{"compound": "orthorhombic BiSbSe2I2", "space_group": "Pmc2_1", "system": "isolated sheet, 1L nanosheet", "method": "DFT (PBE)", "VBM depth below vacuum [eV]": 5.98}
{"compound": "cubic AlP (110)", "system": "d_slab = 9.7 Å", "method": "PW91", "computed minimum direct band gap [eV]": 1.289, "observed": "bulk AlP (zincblende, F-43m): smallest direct gap 3.62 eV (300 K, excitonic gap, photoluminescence)"}
{"compound": "LaNiZnSi", "space_group": "Cmmm", "system": "(100) surface, 10.4 Å film", "method": "DFT (PBE)", "DOS near E_F (about ±0.2 eV) [states/eV per atom]": 0.640}
{"compound": "trigonal ordered Cd0.5Zn0.5Te (11-20)", "space_group": "P3m1", "system": "d_slab = 4.5 Å", "method": "DFT (PBE)", "surface formation energy [J m⁻²]": 0.14}
{"compound": "trigonal TiTaNb2N4", "space_group": "P3m1", "system": "C replacing N (next to 3 Ta and 3 Ti), +1.5% equibiaxial strain parallel to (0001), C doping level 6.25%", "method": "DFT (PBEsol)", "lattice parameter along the a axis [angstrom]": 2.990, "unit-cell edge length c [angstrom]": 10.73, "average of the 6 shortest interatomic distances from the doping site [angstrom]": 2.155, "atomic volume change ΔΩ/Ω_0 [%]": -0.068}
{"compound": "TiSnSe4", "system": "Sb substituting for Sn in a sheet, 25% Sb", "method": "DFT (PBEsol)", "electron work function [eV]": 5.69}
{"compound": "CsKPbO3", "space_group": "P21/m", "method": "DFT-LDA", "remark": "doubtful: it includes the strain energy of another functional's geometry", "formation energy from the elements [eV atom⁻¹]": -1.54}
{"compound": "litharge-type SnO", "method": "rVV10", "computed band gap [eV]": 0.38, "observed": "band gap 0.7 eV"}